With DFT (PBEsol), we obtain for rhombohedral ScAsO$_3$ in No. 160 a θ$_D$ from elastic constants of 387.6 K.

Calculations on rhombohedral PbBaSe$_2$ in No. 166 with PET-MAD-S 1.6 (machine-learned potential) yield an arithmetic mean of the Voigt and Reuss shear moduli of 25.29 GPa, a modulus of elasticity (Hill average) of 63.60 GPa, a c$_{11}$ of 75.53 GPa, a c$_{12}$ of 23.59 GPa, a c$_{13}$ of 32.34 GPa and a c$_{33}$ of 65.69 GPa.